First-principles data

Bi1 In1 N1 Sc1 (P3m1, #156), (11-20) face, 5.3 Å slab
functional: revPBE
remark: doubtful: the cells may differ in a second way, such as a distortion that only some of them made, so their differences needn't come from the stated change
vacuum work function: 3.21 eV